Computed values

Within DFT (r2SCAN), the 197Au Mössbauer spectrum of SnAl$_{2}$Au$_{2}$ (#194) is found to have a Mössbauer quadrupole splitting of gold of -0.14 mm/s, a V$_{zz}$ at the Au nucleus of -1.30 ×10²¹ V/m² and an EFG asymmetry parameter η at the Au site of 0.00.
Na(BF4)2 (C2/m) was studied in r2SCAN+rVV10 shifted to the HSE06 gap, where its computed absorption onset energy minus bandgap equals 0.12 eV.